First-principles data

r2SCAN meta-GGA predicts that CoCr<sub>3</sub> (space group Pm-3n) (lattice parameters set to Cr<sub>3</sub>Pd values) has a density of states within about 0.2 eV of the Fermi energy of 0.830 states/eV per atom, a spin polarization around the Fermi energy of 29.90 % and a maximum site-projected spin moment of 1.612 μB.
r2SCAN meta-GGA gives MnSe<sub>4</sub>Ta<sub>2</sub> (space group C2/m) (uud state) a net spin moment of 0.23 μB/atom.
GGA-PBEsol gives AlPd<sub>8</sub> (space group I4/mmm) (remark: without LO-TO splitting) a highest Γ-point phonon frequency of 238 cm^-1.
rSCAN gives AsCuSeTe (space group R-3m) an electron effective mass of 0.11 mₑ.
SevenNet-0 (machine-learned potential) gives Fe<sub>5</sub>MnPt<sub>4</sub> (space group P4/m) a formation energy from the elements of -0.17 eV per atom.
PBEsol+DMFT predicts that K<sub>2</sub>MnO<sub>8</sub>SrV<sub>2</sub> (space group P-3m1) has a largest long-lived d-shell local moment in the paramagnetic state of 4.801 μB and a maximum instantaneous local moment of a d shell of 4.822 μB.
optPBE-vdW predicts that Mg<sub>3</sub>Te<sub>4</sub>Y (space group Cmmm) (+3% equibiaxial strain in (001)) has a density of states within about 0.2 eV of the Fermi energy of 0.393 states/eV per atom, a ΔE vs. the undeformed cell of 12.84 meV atom⁻¹ and a direction-averaged in-plane stress σ<sub>ip</sub> (positive for tension) of 2.389 GPa.
r2SCAN meta-GGA gives Ag<sub>2</sub>CuNiO<sub>4</sub> (space group P2/m) an atomic volume of 11.5 Å^3/atom.
GGA-PBEsol gives CuF<sub>4</sub>In (space group P-43m) (pressure: 4 GPa) an atomic volume of 15.5 Å^3/atom.
HSE06 hybrid DFT predicts that Al<sub>8</sub>Ir<sub>3</sub>Pt<sub>2</sub>Rh<sub>3</sub> (space group Fmm2) (Fmm2-ordered, unlike-pair fraction 71%) has a density of states within about 0.4 eV of the Fermi energy of 0.204 states/eV per atom.
PET-OMat-S (machine-learned potential) predicts that LiLaPd (space group P-62m) (remark: without LO-TO splitting) has a highest Γ-point phonon frequency of 345 cm^-1.
GGA-PBEsol gives Al<sub>4</sub>Co<sub>5</sub>Ge (space group P4/mmm) (NSP calculation) a density of states within about 0.4 eV of the Fermi energy of 0.632 states/eV per atom and a relative energy (reference: run with ferromagnetic initial moments) of 7.27 meV per Co atom.
GGA-PBEsol predicts that CoIn<sub>2</sub>Ni (space group P3m1) (remark: doubtful) has an average Fermi velocity of 2.049 10⁵ m/s.
DD-r²SCANH predicts that Ge10H16O5 (space group P1) (at 2 GPa) has a calculated E<sub>g</sub>^dir of 5.076 eV.
rev-vdW-DF2 predicts that LuAlCl6 (space group C2) has a calculated energy gap of 4.56 eV.
GGA-PBEsol predicts that F<sub>6</sub>HoKNaRb (space group P4/nmm) has a net spin moment of 0.40 μB/atom.